First-principles data

ordered Hf$_{0.5}$Zr$_{0.5}$O$_2$ [P$\bar{1}$, #2], Fe$_{Zr}$ center, atomically ordered alloy by HSE06 (remark: this method missed its lab check on levels) => E$_{ZPL}$ (hole capture, initial charge -2) 3.47 eV, relaxation energy for hole capture in charge state -2 0.96 eV, ⟨ħω⟩ (h⁺ capture, initial q = -2) 72 meV, lower limit of the Huang-Rhys parameter for hole capture at q = -2 13.4, classical barrier for nonradiative hole capture in charge state -2 1.66 eV, free-to-bound emission peak (radiative hole capture, initial q = -2) 2.52 eV